According to DFT-r2SCAN, Ta solute at the Σ3 (111)[1-10] STGB in fcc Rh (one solute per 0.75 nm² of boundary area) (remark: this method missed its lab check) has an E_seg,min (from a bulk Rh substitutional site, negative if bound) of -0.08 eV.